{"compound": "Hf2MoSi2", "space_group": "C2/m", "method": "PET-OMat-S (machine-learned potential)", "bulk modulus B0 [GPa]": 162}
{"compound": "TiRu2Al5", "space_group": "Pmmm", "method": "PBEsol", "bulk modulus B0 [GPa]": 159}
{"compound": "K2Li2HfS4", "space_group": "C2/m", "method": "HSE06", "bulk modulus B0 [GPa]": 39}
{"compound": "MgGeTeO6", "space_group": "P312", "method": "PBEsol", "bulk modulus B0 [GPa]": 131}